Computed values

## low-density a-InGaZnO4 (ρ = 4.75 g/cm³), O atom (bonded to 1 In, 1 Ga and 1 Zn; 3.20 Å from the defect) at an O vacancy holding one H (charge +1; as H on metal; the missing O was bonded to 1 Ga and 3 Zn; nearest metals Ga at 1.7 Å, Zn at 2.0 Å, Zn at 2.3 Å, Zn at 2.6 Å and Ga at 3.8 Å)
HSE06 on r2SCAN geometries results
remark: such values missed their lab check; a learned potential made the glass
quadrupole coupling C_Q of ¹⁷O: 4.39 MHz